Simulation summary

| formula | system | theory | remark | isotropic ²⁹Si hyperfine coupling a [MHz] | axial ²⁹Si hyperfine coupling b (A∥ = a + 2b) [MHz] |
|---|---|---|---|---|---|
| Si-I | carbon-sulfur pair (C_Si–S_Si), charge +1, spin 1/2, about C3v symmetry, nucleus: Si with 4 Si at 2.35 to 2.36 Å, 4.01 Å from the atom with the most spin, mean of 3 alike | r²SCAN on HSE06 geometries | sensitive to the k-mesh; the isotropic part lacks core polarization | 4.52 | -0.53 |